First-principles data

crystal, symmetry, system, experiment, theory, theoretical band gap Eg [eV]
Ag3VSSe3, "R3m, #160", -, -, DD-r2SCANH, 1.98
beryllia (BeO), "Fm-3m, #225", -, BeO (P63mc): band gap 10.6 eV, TASK, 10.90
Zn2SnGeP4, I-4, -, -, GW (G0W0@HSE06), 2.14
Cd3PbSn2S6, "Pm, #6", -, -, DFT (r2SCAN), 0.24
Zn4SeTe3, "R-3m, #166", on the lattice of Sn4SeTe3, -, HISS, 0.00
In7N3As3Sb, Imm2, -0.8% uniaxial strain along [001], -, hybrid DFT (HSE06), 0.00
Zr6CSb, R-3, on the lattice of Ti6CSb, -, hybrid DFT (HSE06), 0.00
In3Al2GaN6, C2/m, -, -, TASK, 2.49